Computed values

DFT-r2SCAN predicts that a Zn-on-Ti substitution in cubic strontium titanate has a distance from the Zn atom to its nearest neighbour, O (charge 0) of 1.99 Å and a displacement of the Zn atom from the lattice site (charge 0) of 0.07 Å.